## Y3GaAlN5 (space group No. 8)
MACE-MPA-0 (machine-learned potential) results
lowest optical phonon at the zone centre (negative if imaginary): 100.7 cm⁻¹

## HfZrCN (space group No. 123), P = 1.5 GPa
PET-MAD-S 1.6 (machine-learned potential) results
lowest optical phonon at the zone centre (negative if imaginary): 166.1 cm⁻¹